Simulation summary

H interstitial in amorphous InGaZnO₄ (cooling rate 3 K/ps) (168-atom supercell, sample 1) was studied in DD-PBE0 + transition-state theory with r2SCAN prefactors (remark: a learned potential made the glass; the activation energy is too high, to judge by measurements; corrected for the glass's own relaxation), where its E_a(D) of the defect (q = +1, 100–400 °C) equals 1.41 eV and its log10 of the diffusion pre-exponential factor D_0 in cm²/s, charge state +1, 100 to 400 °C equals -0.5.
Within r2SCAN+rVV10, Mo(CO)6 adsorbed on hydroxylated m-ZrO₂(1̄11) slab carrying 4.5 bridging OH per nm² (supercell area of 1.33 nm²) is found to have a supercell dipole moment change due to adsorption, positive when the positive end points to the vacuum of 0.16 e Å, a zero-point energy correction to the adsorption energy of 0.02 eV and a harmonic-limit adsorption entropy at 250 °C, 1 bar of -174 J/(mol K).
a ferroelectric Pca2_1 Hf₀.₅Zr₀.₅O₂(001) film sandwiched between Ir(111) electrodes under short-circuit conditions (film thickness 8 cation planes, chemically ordered alloy, face-centered cubic iridium strained in-plane to match the film, atomically sharp interfaces, single-domain state, P measured from cubic fluorite) was studied in r2SCAN+rVV10 (remark: not checked against measurements), where its lowest eigenvalue of the in-plane strain tensor of the electrode matched to the film (tension positive) equals -6.7 % and its higher principal misfit strain in the electrode fitted to the film (+ tensile, − compressive) equals 1.9 %.
Within rev-vdW-DF2, CH₃NH₂* dissociation to CH₃NH* + H* at the (101̄1) surface of ruthenium (remark: not checked against measurements) is found to have a reaction energy E_rxn, non-interacting separate adsorbates of -0.46 eV.
Within r2SCAN+rVV10, polar orthorhombic (Pca21) Hf₀.₅Zr₀.₅O₂ with Mn on 9.38% of the cation sites and compensating vacancies on 4.69% of the O sites (stress-free, Zr₁₅Hf₁₄Mn₃O₆₁ SQS supercell, one configuration) is found to have a V per cation of 33.40 Å^3, a mean polar displacement of the anions from their fluorite sites of 0.238 Å and a total magnetic moment of the cell (spin only, ferromagnetic initialization) of 15 Bohr magnetons.
the aqueous cleavage of the Si-O bond of Si(OH)-O at a corner of the prism Si6O9, on the edge between its two triangles, whose other corners bear H (a cluster model of SiO2) by HF2⁻ (3 added explicit waters, c(etchant) = 1 mol/L, along the associative path) was studied in ωB97M-V/C-PCM//B3LYP-D4 (remark: this method missed its lab check; the change with temperature is unreliable), where its log₁₀(k_TST/s⁻¹) per bond (80 °C, [etchant] = 1 M) equals 2.1.
Within binary-encounter-Bethe (BEB) theory on Hartree-Fock orbitals with an ωB97M-V threshold, gaseous CoF(NH2) (name: amidofluorocobalt) (remark: not checked against measurements; Hartree-Fock's electronic state may differ from DFT's) is found to have an electron-impact total ionization cross section (TICS) at 70 eV of 6.10 Å², an electron-impact total ionization cross section (TICS) at 100 eV of 6.36 Å², an electron-impact total ionization cross section (TICS) at 200 eV of 5.75 Å², an electron-impact total ionization cross section (TICS) at 500 eV of 3.83 Å² and an electron-impact total ionization cross section (TICS) at 1000 eV of 2.46 Å².
a peroxide defect formed by hole self-trapping (charge state +2) in a-In₂O₃ (on atoms within a few Å of an O site at the VBM, initial O–In bond lengths 2.06, 2.15 and 2.17 Å) was studied in r²SCAN (remark: a learned potential made the glass; not checked against measurements, and a related check on crystals missed; one site in one model), where its (2+/0) transition level below the conduction band equals 0.82 eV and its (2+/0) transition level above the valence band equals 0.18 eV.